Computed values

When Ge on Al's site next to Zn on Al's site in α-Al2O3 (space group R-3c) (charge +1, spin 1/2, about C1 symmetry, nucleus: O with 4 Al at 1.86 to 1.98 Å, 4.62 Å from the atom with the most spin) is calculated with HSE06, the ¹⁷O hyperfine coupling (A_xx + A_yy + A_zz)/3 is -3.40 MHz, the anisotropic ¹⁷O hyperfine coupling constant b (A∥ = a + 2b) is -4.94 MHz, the ¹⁷O quadrupole coupling constant is 1.98 MHz, the asymmetry parameter of the electric-field-gradient (EFG) tensor is 0.58, the integrated spin magnetization in the atom's Voronoi volume is 0.028 electrons and the PAW-sphere s spin population of the atom is 0.001 electrons.

We ran r2SCAN on HSE06 geometries on Ca on Hf's site next to interstitial Cu in monoclinic HfO2 (space group P21/c) (charge +2, spin 1/2, about C1 symmetry, nucleus: O with 2 Hf at 2.07 to 2.10 Å, 1 O at 2.30 Å and 1 Ca at 2.37 Å, with the most spin) (remark: in a test radical the isotropic part was over 25% off the all-electron value) and found that its ¹⁷O hyperfine coupling (A_xx + A_yy + A_zz)/3 is -80.8 MHz and its anisotropic ¹⁷O hyperfine coupling constant b (A∥ = a + 2b) is -78.6 MHz.

We ran DD-PBE0 on HSE06 geometries on Cl at the O position paired with an O interstitial in monoclinic ZrO2 (charge -2, spin 1/2, on the O site with 3 Zr at a mean 2.09 Å, about C1 symmetry, nucleus: O with 4 Zr at 2.13 to 2.23 Å, 2.16 Å from the atom with the most spin) and found that its ¹⁷O hyperfine coupling (A_xx + A_yy + A_zz)/3 is 1.23 MHz, its anisotropic ¹⁷O hyperfine coupling constant b (A∥ = a + 2b) is -2.95 MHz, its ¹⁷O quadrupole coupling constant is -0.92 MHz and its integrated spin magnetization in the atom's Voronoi volume is 0.038 electrons.